Calculated properties

Calculations on magnesium incorporated on the bismuth sublattice (Mg_Bi) in monazite-type BiPO4 [P21/c, #14] (under the most favorable growth conditions for the defect) with r2SCAN with HSE06 band edges (remark: further charges may be stable) yield a defect formation energy E^f for a mid-gap Fermi level of 0.84 eV.
Calculations on an interstitial hydrogen atom (H_i) in triclinic Bi4V2O11 [P-1, #2] with r2SCAN with HSE06 band edges yield a zero-phonon line (ZPL) for hole capture at q = 0 of 2.18 eV, an E_rel (h⁺ capture at q = 0) of 0.79 eV, a mean energy of the phonons coupled to hole capture by a centre of charge 0 of 81 meV, a classical hole capture barrier (q = 0) of 0.62 eV, a photoluminescence peak energy for radiative recombination of a valence-band hole with the defect in charge state 0 of 1.39 eV and an emission FWHM at room temperature for hole capture in charge state 0 of 0.62 eV.
Calculations on the magnesium vacancy (V_Mg) in tetragonal Cu2MgSiTe4 [I-42m, #121] (under the most favorable growth conditions for the defect) with r2SCAN+rVV10 with HSE06 band edges (remark: further charges may be stable) yield a defect formation energy E^f for a mid-gap Fermi level of 0.28 eV.
With HSE06, we obtain for the hexagonal Ba4Nb2O9(10-10) surface [P63/m, #176] (top layer 2 Ba (out of Ba2Nb2), then 2 O, O, O, 2 Nb (out of Ba2Nb2) and 2 O, from the bulk band edges) an EA of -0.41 eV.
With r²SCAN, we obtain for the (101) surface of Sr3Al2O6 [I4/mmm] (ending in AlO over O) a half the trace of the surface stress tensor (tensile positive) of 2.6 N/m.
With r2SCAN+rVV10 with HSE06 band edges, we obtain for Pr on Sr's site in SrMg2Sb2 [P-3m1] (in the growth that favours it most) a defect formation energy E^f for a mid-gap Fermi level of -0.19 eV.
Calculations on the (011) surface of ZnC2O4 [P21/c] (ending in O over O and C) with r²SCAN yield a specific surface energy of 0.23 J m-2.
Calculations on aluminum incorporated on the titanium sublattice (Al_Ti) in triclinic Ba4TiN4 [P-1, #2] (in equilibrium with the competing phases the host would decompose into) with r2SCAN with HSE06 band edges yield a formation energy (charge +2, Fermi level at VBM) of 0.44 eV and a formation energy (charge -1, Fermi level at VBM) of 1.78 eV.
With r²SCAN, we obtain for the orthorhombic Ba4YSbO8(010) surface [Cmmm, #65] (top layer O, then Ba2O) a perpendicular relaxation of the outermost oxygen atoms away from the slab's central plane of -0.02 angstrom.
Calculations on In vacancy in In2TeO6 [P321] (site 3f at 0.71 0 0.5) with r2SCAN with HSE06 band edges yield an E(2−/3−) - E_VBM of 2.42 eV and an E_CBM - E(2−/3−) of 0.67 eV.
Calculations on a random alloy of Ni2Ge0.75Fe0.25O4 [Fd-3m] with r2SCAN+U yield a mean nearest-neighbor Ge–O bond distance of 1.78 angstrom and a mean nearest-neighbor Fe–O bond distance of 1.91 angstrom.
With r2SCAN with HSE06 band edges, we obtain for fluorine incorporated on the oxygen sublattice (F_O) in hexagonal K2ZrSi3O9 [P63/m, #176] (Wyckoff 12i, at 0.02 0.76 0.62 in direct coordinates) an E(+/−) - E_VBM of 5.13 eV and an E_CBM - E(+/−) of 1.55 eV.
With r2SCAN with HSE06 band edges, we obtain for interstitial N in Mg2PN3 [Cmc21] (in the growth that favours it most) a defect formation energy E^f for a mid-gap Fermi level of 4.53 eV.
Calculations on a random substitutional alloy of Ru0.5Ni0.5Al [Pm-3m, #221] with r²SCAN yield a V/N of 12.5 Å³/atom.
With r2SCAN with HSE06 band edges, we obtain for Ga on Sn's site in rutile SnO2 [P42/mnm] (remark: further charges may be stable) a zero-phonon transition energy for electron capture by the q = 0 defect of 1.89 eV, a relaxation energy for electron capture in charge state 0 of 0.98 eV, a mean phonon energy of the q → q − 1 electron-capture transition with q = 0 of 55 meV, a lower-bound estimate of the Huang–Rhys parameter S for electron trapping in charge state 0 of 17.9, a classical energy barrier to non-radiative electron capture by the defect in charge state 0 of 0.21 eV and a peak photon energy emitted if electron capture by the 0 charge state is radiative of 0.91 eV.
Calculations on a neutral S vacancy in In4GeS4 [Pa-3] (site 8c at 0.42 0.42 0.42, S-rich) with r²SCAN yield an E_f of 2.23 eV.
With r²SCAN, we obtain for the (001) surface of Zr3SnO8 [I-42m] (ending in 2 O over 2 Zr, from the bulk band edges) an EA of 3.63 eV.
Calculations on the orthorhombic TaSi(101) surface [Immm, #71] (top layer Ta, then 2 Si) with r²SCAN yield a specific surface energy of 2.87 J m-2.
Calculations on chromium incorporated on the magnesium sublattice (Cr_Mg) in post-perovskite MgGeO3 [Cmcm, #63] with r2SCAN with HSE06 band edges (remark: further charges may be stable) yield an emission linewidth at room temperature for electron capture by the +2 charge state of 0.81 eV.
Calculations on tungsten hopping between interstitial positions in tetragonal SnO (q=+2, unpaired electrons: 2) with r²SCAN (remark: The search reached its limit of time before it had tried every likely hop, so a lower path is likelier than usual; r2SCAN's barrier changed by +0.36 eV from the smaller supercell to the larger, so it may not be converged in the cell's size; If the spin changes on the way, to 0 unpaired electrons, the barrier in r2SCAN could be as low as 2.15 eV; If the spin changes on the way, to 0 unpaired electrons, the barrier in HSE06 could be as low as 2.08 eV) yield an Em in the (0 0 1) plane of 2.47 eV and an upper limit of the migration energy for three-dimensional diffusion of 2.56 eV.
Calculations on the tetragonal AgMg2AlS4(110) surface [I-42m, #121] (top layer S, then 2 Mg, from the bulk band edges) with HSE06 yield an ionization potential (IP) of 6.73 eV.
With r2SCAN with HSE06 band edges, we obtain for fluorine incorporated on the oxygen sublattice (F_O) in trigonal PbAs2O6 [P-31m, #162] (under the most favorable growth conditions for the defect) a defect formation energy E^f for a mid-gap Fermi level of 0.91 eV.
Calculations on rhombohedral Mn3WO6 [R-3, #148] with r2SCAN+U yield a ΔE_hull of 14 meV per atom and a crystallographic density Dx of 6.18 g/cm3.
Calculations on O vacancy in La3ONS2 [C2/m] with r2SCAN with HSE06 band edges (remark: further charges may be stable) yield an E(2+/+) - E_VBM of 2.01 eV and an E_CBM - E(2+/+) of 0.92 eV.
Calculations on a complex of strontium incorporated on the lanthanum sublattice and an interstitial hydrogen atom (Sr_La–H_i) in hexagonal La2O3 [P-3m1, #164] with HSE06 yield an association energy (EF at midgap, positive = bound) of 0.27 eV, an association energy (EF at the CBM, positive = bound) of -0.08 eV and an association energy (neutral defects, positive = bound) of 4.73 eV.
Calculations on the orthorhombic LiLa4CuO8(131) surface [Cmmm, #65] (top layer a half-occupied layer of O, then 2 La, from the bulk band edges) with HSE06 yield an ionization potential (IP) of 6.45 eV.
With r2SCAN+rVV10, we obtain for Pb5Bi2Se2S6 [P-3m1] a geometric thickness of one layer (without vdW radii) of 24.01 angstrom, a lattice strain on going from bulk to free-standing monolayer of 0.0 %, a bulk interlayer spacing of 26.80 angstrom and a shortest interlayer contact of 3.69 angstrom.
With HSE06, we obtain for the melilite-type Na2LiBe2F7(100) surface (top layer F, then Na, from the bulk band edges) an ionization potential (IP) of 10.83 eV.
Calculations on the neutral nickel vacancy (V_Ni) in rhombohedral LaNi3 [R-3m, #166] (Ni-rich chemical potential, lattice site 6c, frac. coords. [0, 0, 0.33]) with r²SCAN yield an E_f of 0.74 eV.
With r²SCAN, we obtain for the (110) face of VO2(R) (top layer O, then V2O2) a V magnetic moment (topmost sites, within atomic spheres) of 0.73 μB.
Calculations on a complex of tantalum incorporated on the hafnium sublattice and yttrium incorporated on the hafnium sublattice (Ta_Hf–Y_Hf) in orthorhombic HfO2 [Pca21, #29] with HSE06 yield a metastable E(−/2−) - E_VBM of 5.41 eV and a metastable E_CBM - E(−/2−) of 0.68 eV.
With r²SCAN, we obtain for the stannite-type Cu2MnSnSe4(001) surface (top layer a half-occupied layer of Cu, then 2 Se, pattern: 1 of 2 that end so) a perpendicular relaxation of the outermost copper atoms away from the slab's central plane of -1.25 angstrom.